Within rev-vdW-DF2, a single Mg-for-Nb substitution 4.1 Å under the terminating Si plane of NbSi₂(10-12) is found to have a height of the magnesium atom over the uppermost atoms of the pristine surface of -4.08 Å, a Mg displacement from the ideal lattice site of 0.06 Å, a r(Mg–nearest Si) of 2.66 Å, a r(Mg–nearest Nb) of 3.14 Å, a partial charge on Mg from Bader analysis of 1.54 e and a largest shift in a host atom's position of 0.16 Å.

the ionizing electron–CF₃CHFCHF₂ collision producing CF₃CHF + CHF₂⁺ + 2e in the gas phase (parent molecule: 1,1,1,2,3,3-hexafluoropropane) was studied in r2SCAN-D4//ωB97X-D3(BJ), where its thermochemical threshold E_th(0 K) equals 12.35 eV.

the aqueous reaction of the HF₂⁻ ion with Ga(OH)₂(H₂O)–OSi(OH)₃ (a molecular model of gallium silicate) to cleave the Ga–O linkage (plus 3 explicit H2O, etchant conc. 1 M, route beginning with attachment of the incoming group to the metal) was studied in ωB97M-V/SMD//B3LYP-D4 (remark: this method missed its lab check; the change with temperature is unreliable; the metal has fewer neighbors than in many solids, so may react far more easily than its film; the metal may hold too few waters; ωB97M-V's barriers on metals are below measured ones; forms with a further bridge, which can be much lower, were left out), where its effective activation Gibbs energy at 80 °C (maximum rise above the lowest preceding minimum, reactants included) equals 37.0 kJ mol⁻¹ and its log10(k_Eyring/s⁻¹) per bond at 80 °C with 1 mol/L etchant equals 7.4.

Within DD-PBE0 on HSE06 geometries, a vacancy of As in zinc-blende GaAs (space group F-43m) (charge 0, spin 1/2, about Cs symmetry, nucleus: As with 4 Ga at 2.44 to 2.48 Å, 2.48 Å from the atom with the most spin, mean of 2 alike) (remark: this charge is never the stable one) is found to have a Voronoi spin population of the atom of 0.059 electrons.